First-principles data

| crystal | system | theory | remark | result |
|---|---|---|---|---|
| Mo/o-Hf₀.₅Zr₀.₅O₂/Mo stack in short circuit ((001)-oriented Pca2_1 film, (110)-oriented metal) | 8 cation planes thick, ordered alloy, bcc Mo strained to fit the film, abrupt single-domain model, polarization counted from cubic fluorite, with Hf in place of all the outermost cations at its top interface, at the bottom electrode | TASK on r²SCAN+rVV10 geometries | the same calculation in r2SCAN+rVV10 missed its lab check; includes any change in the interface's bonding | change in the electron barrier on polarization switching (pointing away from the electrode minus toward it) -0.06 eV |
| wurtzite-phase ZnO(0001) layer between two tungsten (110) contacts held at the same potential | 8 cation layers, body-centred cubic W strained to fit the film, single domain | PBEsol on r²SCAN+rVV10 geometries | the same calculation in r2SCAN+rVV10 missed its lab check; an interface reacted; sensitive to the k-mesh; a band edge is near the Fermi level in r2SCAN+rVV10, so carriers may spill into the film; includes any change in the interface's bonding | change in the electron barrier on polarization switching (pointing away from the electrode minus toward it) -0.17 eV |
| a shorted capacitor of polar (Pca21) Hf0.5Zr0.5O2 (001) between Ti-ended TiN(111) electrodes | 8 cation planes thick, ordered alloy, rock-salt TiN strained to fit the film, abrupt single-domain model, polarization counted from cubic fluorite, with Mo in place of the metal of the electrode's first plane at its top interface, at the bottom electrode | TASK on r²SCAN+rVV10 geometries | the same calculation in r2SCAN+rVV10 missed its lab check; includes any change in the interface's bonding | change in the electron barrier on polarization switching (pointing away from the electrode minus toward it) 0.72 eV |
| wurtzite ZnO(0001) capacitor with N-terminated WN(0001) electrodes under short-circuit boundary conditions | 8 cation planes in the film, lattice mismatch taken up by straining the NiAs-type WN, sharp-interface monodomain model | r²SCAN+rVV10 | this method missed its lab check; an electrode reconstructed; a band edge is near the Fermi level in r2SCAN+rVV10, so carriers may spill into the film; includes any change in the interface's bonding | change in the electron barrier on polarization switching (pointing away from the electrode minus toward it) -0.34 eV; effective screening length -0.017 Å |
| ferroelectric o-phase (Pca21) HfO₂ (001) layer between two grounded Mo-terminated MoN (0001) contacts | monodomain ferroelectric 8 cation layers thick, NiAs-phase MoN strained to be commensurate with it, sharp interfaces, zero of polarization at cubic fluorite | PBEsol on r²SCAN+rVV10 geometries | the same calculation in r2SCAN+rVV10 missed its lab check; the electrode is strained by up to 5.7%; includes any change in the interface's bonding | change in the electron barrier on polarization switching (pointing away from the electrode minus toward it) -0.62 eV |
| shorted thin-film capacitor of wurtzite-structured Al₀.₆₇Sc₀.₃₃N(0001) with Ti-terminated TiN(111) as top and bottom electrodes | 8 cation planes thick, ordered alloy with zigzag chains of the rarer cation, rock-salt TiN strained to fit the film, abrupt single-domain model, with Sc in place of all the outermost cations at its top interface, at the bottom electrode | r²SCAN+rVV10 | this method missed its lab check; the electrode is strained by up to 5.6%; carriers spilled into the film in r2SCAN+rVV10, so barriers and fields reflect a pinned band edge, not the interface; includes any change in the interface's bonding | change in the electron barrier on polarization switching (pointing away from the electrode minus toward it) -1.31 eV; effective screening length -0.049 Å |
| ferroelectric orthorhombic (Pca2_1) Hf₀.₅Zr₀.₅O₂(001) sandwiched between short-circuited Si-terminated CoSi₂(001) electrodes | 8 cation planes thick, ordered alloy, fluorite-type CoSi2 strained to fit the film, abrupt single-domain model, polarization counted from cubic fluorite, with 1/2 O added for each outermost cation at its top interface, at the bottom electrode | PBEsol with a finer k-mesh on r²SCAN+rVV10 geometries | the same calculation in r2SCAN+rVV10 missed its lab check; the electrode is strained by up to 5.1%; includes any change in the interface's bonding | change in the electron barrier on polarization switching (pointing away from the electrode minus toward it) -0.25 eV |
| wurtzite-type ZnO(0001) layer contacted on both sides by grounded MoSi₂(110) electrodes | 8 cation monolayers, tetragonal MoSi₂ electrodes strained to fit the film, abrupt interfaces, monodomain film | LDA on r²SCAN+rVV10 geometries | the same calculation in r2SCAN+rVV10 missed its lab check; the electrode is strained by up to 5.6%; carriers spilled into the film in r2SCAN+rVV10, so barriers and fields reflect a pinned band edge, not the interface; includes any change in the interface's bonding | change in the electron barrier on polarization switching (pointing away from the electrode minus toward it) -0.69 eV |